First-principles data

Within our DFT code (r2SCAN, Freysoldt), four-coordinate vacancy next to La in HfO₂ (Δμ(O) = −4.5 eV) is found to have a thermal ionisation energy of the first trapped electron of 1.83 eV and a defect correlation energy U of 0.667 eV.

fourfold vacancy beside Ti and Sr in Y2O3 at Δμ(O) = −2 eV was studied in our DFT code (r2SCAN, Freysoldt), where its thermal ionisation energy of the first trapped electron equals 1.89 eV, its defect correlation energy U equals 0.558 eV and its Eb equals 1.54 eV.

Within VASP (PBEsol, Makov-Payne), vacancy on a fourfold site next to Sn and Sc in ZrO₂ at a relative chemical potential Δμ(O) of −2 eV is found to have a thermal ionisation energy of the first trapped electron of 1.28 eV, a relaxation energy for the first trapped electron of 1.38 eV and a defect correlation energy U of -0.605 eV.